Simulation summary

Na5NiO2S (P4/mmm) by r2SCAN -> mh* (ab plane) 29 m_0, mh* (∥ c) 32 m_0